We ran ωB97M-V//r2SCAN+rVV10 on InMe2(OiPr) adsorbed on α-cristobalite SiO2(101) with 4.9 single silanols per nm² (coverage 0.61 per nm², intact) (remark: the same calculation in r2SCAN+rVV10 missed its lab check; counts from the monomer, though the vapour can be largely dimers; at best metastable, as a reacted form is lower in r2SCAN+rVV10) and found that its adsorption energy, defined as E(adsorbate/surface) − E(surface) − E(free adsorbate) is -1.64 eV.